Computed values

monoclinic scandium tantalate (space group #4); PBE; formation energy: -3.2 eV per atom